Calculated properties

cubic Rb3Bi by r²SCAN+rVV10 → shear modulus μ 6.5 GPa, tensile modulus 16.6 GPa, Poisson's ratio 0.28, density 4.40 g/cm3, bulk modulus (K) 12.5 GPa, elastic anisotropy (universal index) 4.7; vs lab value: density 4.27 g/cm³ (cubic, X-ray density)
KCuTiTeSe2 (Cmcm) by r²SCAN+rVV10 → ⟨q_Bader⟩(K) 0.81 e, ⟨q_Bader⟩(Cu) 0.25 e, ⟨q_Bader⟩(Ti) 1.65 e, ⟨q_Bader⟩(Te) -0.70 e, ⟨q_Bader⟩(Se) -1.00 e